Simulation summary

1. Ti3Pd5 (P4/mmm), +2.4% uniaxial strain along [100], other dimensions held: HSE03 computed E$_g$ 0.00 eV